Formula & Symmetry & System & Method & Remark & Surface energy per unit area [J/m^2] \\
\hline
PtNiGe$_2$ (010) surface & No. 26 & 17.9-Å-thick slab & PW91 & doubtful: it includes the strain energy of another functional's geometry & 1.67 \\
LiGaO2 & I41/amd & (001) surface, 8.5 Å film & SevenNet-l3i5 (machine-learned potential) & - & 0.99 \\